Simulation summary

Formula & Space group & Functional & Plasma energy of the free electrons [eV] \\
\hline
Ba2BiF2 & I4/mmm & r2SCAN+rVV10, from the optical spectrum & 3.73 \\